Q: What does r2SCAN meta-GGA give for TiCrPt$_6$ (No. 123)?
A: The product of resistivity and electron mean free path along the least favourable axis is 13.5 ×10⁻¹⁶ Ω m² and the transport spin polarization is -5 %.

Task: estimate the r²SCAN+rVV10 result for In2Po3 (Imm2).
Answer: ΔH$_f$ -0.25 eV atom⁻¹

Q: What does r2SCAN meta-GGA give for Sr$_2$CuFeO$_3$S (No. 129)?
A: The copper electric field gradient (V$_{zz}$) is 0.108 ×10²¹ V/m², the Cu quadrupolar asymmetry parameter η$_Q$ is 0.00, the magnitude of e²qQ/h at the Cu site is 0.577 MHz, the Cu NQR frequency ν$_{NQR}$ (highest line) is 0.288 MHz, the iron electric field gradient (V$_{zz}$) is 3.50 ×10²¹ V/m² and the Fe quadrupolar asymmetry parameter η$_Q$ is 0.00.

Q: What does r²SCAN+rVV10 give for KTlNbCl$_6$ (No. 163)?
A: The m$_n$* parallel to the (001) plane is 5.7 m_e and the electron effective mass m$_e$* along the c direction is 8.2 m_e.

Q: What does r²SCAN+rVV10 give for Na$_3$ScNp$_2$Se$_6$ (No. 12)?
A: The Np-projected spin moment magnitude from a calculation with spin-orbit coupling is 3.57 Bohr magnetons and the total m$_s$ (with SOC) is 7.75 μB per formula unit.

Task: estimate the HSE06 hybrid DFT result for CaEu$_3$Nb$_2$O$_9$ (No. 164).
Answer: calculated energy band gap 1.72 eV

Task: estimate the r²SCAN+rVV10 result for (NH4)2TiP4O13 (P-1).
Answer: P 3p PDOS per atom integrated over occupied states 1.1, mean energy of the filled phosphorus 3p states measured from the valence band edge -5.28 eV, O 2p PDOS per atom integrated over occupied states 5.0 and mean energy of the filled oxygen 2p states measured from the valence band edge -2.71 eV

Task: estimate the r²SCAN+rVV10 result for LiSr2LaTe4 (P2/m).
Answer: energy above the convex hull 47 meV/atom, cohesive energy (E$_{coh}$) 4.25 eV atom⁻¹, D$_{calc}$ 5.00 g/cm^3 and SOC-corrected formation energy -1.777 eV atom⁻¹

Q: What does r²SCAN shifted to the HSE06 gap give for BiMgGaS$_4$ (No. 74)?
A: The refractive index along the a axis at 589 nm is 3.13, the real part of the refractive index for E ∥ b at 589 nm is 3.26 and the n$_c$(589 nm) is 3.30.

Task: estimate the r²SCAN with spin–orbit coupling result for Ca$_3$HgBr$_8$ (No. 166).
Answer: spin-orbit-induced spin splitting in the valence band 0.00 meV, k-linear spin-splitting coefficient of the valence band 0.00 eV Å, spin splitting of the conduction band 0.00 meV and CB spin-splitting coefficient α 0.00 eV Å

Task: estimate the r2SCAN meta-GGA result for ZrTa$_5$C$_6$ (No. 12).
Answer: product of resistivity and electron mean free path along the least favourable axis 9.88 ×10⁻¹⁶ Ω m²

Task: estimate the r2SCAN meta-GGA result for NbCuIn$_2$ (No. 123).
Answer: Drude plasma frequency 4.28 eV, v$_F$,rms 7.35 ×10⁵ m/s, ρ$_0$ × λ 21.1 ×10⁻¹⁶ Ω m², ħω_p,min 4.23 eV, maximum Drude plasma frequency 4.36 eV and ρλ product along the best axis 21.0 ×10⁻¹⁶ Ω m²

Task: estimate the r2SCAN meta-GGA result for NaTl (No. 63).
Answer: Tl 6s PDOS per atom integrated over occupied states 1.5, occupied Tl 6s band centre relative to E$_F$ -6.22 eV, Tl 6p PDOS per atom integrated over occupied states 2.1 and occupied Tl 6p band centre relative to E$_F$ -1.79 eV

Task: estimate the r2SCAN meta-GGA result for Na2CdPuS4 (P2/m).
Answer: average electron effective mass 9.40 m_e

Q: What does r2SCAN meta-GGA give for DyFe2Si2 (I4/mmm)?
A: The Drude plasma frequency is 3.97 eV, the v$_F$,rms is 5.95 ×10⁵ m/s, the ρ$_0$ × λ is 21.7 ×10⁻¹⁶ Ω m², the ħω_p,min is 3.43 eV, the maximum Drude plasma frequency is 4.86 eV and the ρλ product along the best axis is 16.2 ×10⁻¹⁶ Ω m².

Task: estimate the r2SCAN meta-GGA result for Cu$_4$SnSb (No. 216).
Answer: total DOS at the Fermi energy calculated with SOC 0.29 per eV per atom

Q: What does r²SCAN+rVV10 give for NaGaSeS (Cc)?
A: The nearest-neighbour Ga–S distance is 2.27 Å, the nearest-neighbour Ga–Se distance is 2.40 Å and the nearest-neighbour Na–S distance is 2.75 Å.

Q: What does r2SCAN meta-GGA give for BaCa11 (P6/mmm)?
A: The Ba-5d N(E$_F$) per eV per Ba atom is 1.09 and the Ca-3d N(E$_F$) per eV per Ca atom is 0.78.

Q: What does HSE06 hybrid DFT give for SrAg2SnSe4 (I222)?
A: The calculated energy band gap is 0.61 eV.

Q: What does r2SCAN meta-GGA give for Mg$_2$AgAl$_3$ (No. 166)?
A: The ε$_2$^inter(3 eV) is 11 and the ε$_2$^inter(5 eV) is 2.2.

Q: What does r²SCAN shifted to the HSE06 gap give for Ag$_5$Sc$_2$F$_{12}$ (No. 12)?
A: The calculated absorption threshold measured from the band-gap energy is 0.03 eV, the direct absorption edge (α = 10 μm⁻¹) is 2.49 eV, the α$_{direct}$ at λ = 589 nm is 7.1 per μm and the maximum theoretical PV efficiency for a 0.5-micrometer-thick absorber (direct absorption only) is 25.4 %.

Q: What does r²SCAN+rVV10 give for KBaInAs$_2$ (No. 12)?
A: The nearest-neighbour In–As distance is 2.67 Å, the nearest-neighbour K–As distance is 3.20 Å and the nearest-neighbour Ba–As distance is 3.22 Å.

Task: estimate the r2SCAN meta-GGA result for Na2Mn2SiSe6 (C2/m).
Answer: average volume per atom 22.6 A^3/atom

Task: estimate the r2SCAN meta-GGA result for CaMg$_2$In$_4$ (No. 139).
Answer: bulk modulus B 44 GPa

Task: estimate the r2SCAN meta-GGA result for Zr$_6$CuTe$_2$ (No. 189).
Answer: elastic stiffness C11 204 GPa, elastic stiffness C12 84.7 GPa, elastic stiffness C13 79.0 GPa, elastic stiffness C33 174 GPa and elastic stiffness C44 67.0 GPa

Task: estimate the r2SCAN meta-GGA result for K$_2$In$_2$GeO$_6$ (No. 12).
Answer: m$_e$*[100] 0.31 m_e, effective electron mass in the b direction 0.31 m_e and electron effective mass perpendicular to the ab plane 0.51 m_e

Q: What does r2SCAN meta-GGA give for Ti$_4$SiC$_2$ (No. 63)?
A: The product of resistivity and electron mean free path along the least favourable axis is 25.4 ×10⁻¹⁶ Ω m².

Q: What does r2SCAN meta-GGA give for Nb4VGa3 (I4/mcm)?
A: The Ga 4p PDOS per atom integrated over occupied states is 2.4 and the occupied Ga 4p band centre relative to E$_F$ is -2.61 eV.

Q: What does r2SCAN meta-GGA give for Tm$_2$Te$_4$SO$_{14}$ (No. 2)?
A: The average electron effective mass is 2.60 m_e.

Q: What does r²SCAN+rVV10 give for AgPbSn$_2$Br$_8$ (No. 10)?
A: The bandgap calculated with spin–orbit coupling (SOC) is 0.00 eV.

Task: estimate the r²SCAN shifted to the HSE06 gap result for SrTmNpO$_6$ (No. 163).
Answer: n(0) 1.99, ε$_∞$ 3.95, real part of the complex refractive index at 589 nm 2.05, long-wavelength refractive-index anisotropy 0.147, birefringence at 589 nm 0.163 and Abbe no. 20

Q: What does r²SCAN shifted to the HSE06 gap give for SrCuF$_4$ (No. 88)?
A: The ordinary refractive index at 589 nm is 1.49 and the n$_c$(589 nm) is 1.45.